a single Fe adatom at a B step (with a triangular microfacet) of Ag(111); transition-state theory on PBEsol with r2SCAN+rVV10's prefactor (remark: the same calculation in r2SCAN+rVV10 missed its lab check on barriers; the prefactor is assumed, and may be tenfold off); rate per path of descending the step by exchange (25 °C) 8.6e+10 s⁻¹
single Ir adatom at an A-type step on Ir(111) with 50% Ru in the edge row, at every other site; transition-state theory on PBEsol (remark: the same calculation in r2SCAN+rVV10 missed its lab check on barriers; the added element's arrangement is assumed; the prefactor is assumed, and may be tenfold off); rate per path of descending the step by exchange (25 °C) 5.3e+06 s⁻¹; rate per path of descending the step by exchange (100 °C) 7.6e+07 s⁻¹; rate per path of descending the step by exchange (250 °C) 1.6e+09 s⁻¹